Calculated properties

We ran GGA-PBEsol on neutral interstitial As in InAs (simulation box of 32 atoms) (remark: doubtful: the moment doesn't fit the electron count, so bands are partly filled on this k-mesh) and found that its theoretical gap between filled and empty levels is 0.000 eV.
When the (001) face of GeSiN2O (#4) (19.2-Å-thick slab) is calculated with r2SCAN+D3(BJ)-ATM, the electron affinity is 3.42 eV.
When a sheet of SnGeTeSe is calculated with PET-MAD-S 1.6 (machine-learned potential) (remark: doubtful: it relaxed to a cell whose proportions differ from the given one's by over 8%), the energy of mixing from SnGeSe2 and SnGeTe2 as such sheets is 11.86 meV/atom.
When a Sb dopant on a Bi site in Au2Bi (#227) (1/8 substitution) is calculated with r²SCAN (remark: doubtful), the density of states within about 0.4 eV of the Fermi level is 0.211 states/eV per atom.
We ran BLYP on CrMnSb2 (Pnnm) and found that its density of states within about 0.4 eV of the Fermi level is 0.676 states/eV per atom and its largest spin moment on one atom is 2.807 μB.
We ran LAK on BeTe (#216) and found that its theoretical band gap is 2.49 eV. As measured, it has a band gap of 2.8 eV (indirect).
We ran LDA on the (010) surface of Hf2TiCN2 (Imm2) (4.5 Å film) (remark: doubtful: it includes the strain energy of another functional's geometry) and found that its surface energy is 2.14 J/m2.
When Hf2SnSiO8 (I-4m2) is calculated with r²SCAN, the theoretical widest gap near the Fermi level is 4.198 eV and the theoretical gap between filled and empty levels is 4.198 eV.
When Al2Co (#164) is calculated with GGA-PBEsol, the density of states within about 0.4 eV of the Fermi level is 0.638 states/eV per atom, the spin polarisation near the Fermi level is -12.66 % and the largest spin moment on one atom is 0.477 μB.
When the (100) face of TiTaGe2Si2 (#5) (4.3-Å-thick slab) is calculated with r²SCAN, the work function is 4.35 eV.
When Ir2MoWO10 (#8) is calculated with GGA-PBEsol, the density is 7.528 g/cm³, the mean distance to the nearest neighbour is 1.886 Å, the lattice constant a is 7.827 Å, the lattice constant b is 7.530 Å, the lattice constant c is 6.473 Å and the β of the conventional cell is 107.6 °.
We ran SevenNet-0 (machine-learned potential) on Cd3F2Cl4 (I4/mmm) and found that its volume is 28.6 Å³/atom.
When LiSbSeS (#6) is calculated with GGA-PBE, the highest zone-centre vibration of the computed cell is 335.3 cm⁻¹.
When the neutral Cd vacancy (site 2 of 2) in Cd2HgZn3Te6 (#156) (36-atom supercell, referenced to the pure elements) is calculated with GGA-PBEsol (remark: doubtful), the defect formation energy is 2.06 eV.
When the (11-20) surface of VSe (P63/mmc) (5.5 Å film) is calculated with GGA-PBEsol (remark: not the ground state), the mean distance to the nearest neighbour is 2.366 Å, the distance between the film's outermost nuclei is 3.773 Å and the shortest distance between two atoms is 2.299 Å.
We ran GGA-PBEsol on the (0001) face of C40 NbSi2 (6.6-Å-thick slab) and found that its mean distance to the nearest neighbour is 2.580 Å, its distance between the film's outermost nuclei is 4.456 Å and its shortest distance between two atoms is 2.553 Å.